Calculated properties

Crystal; Space group; Method; Remark; Result
Sr2CAs2BrI; Cm; evGW@r²SCAN; -; calculated band gap 2.78 eV
ZnAlB4; Immm; DFT-HSE06; -; calculated band gap 0.00 eV
intermetallic AuInSn2; P4mm; r²SCAN-L; -; volume 24.5 Å³/atom
Cs2Sb2STe3; P1; DFT-PBEsol; without LO-TO splitting; top optical phonon 337 cm-1